DFT results

Formula  Space group  Functional  Remark  Mixing enthalpy with respect to Fmm2 Ge3Sn5 and Fmm2 Ge3Pb5 [meV/atom]
Ge3Sn2Pb3  Fmm2, no. 42  HSE06  doubtful: it includes the strain energy of another functional's geometry  18.92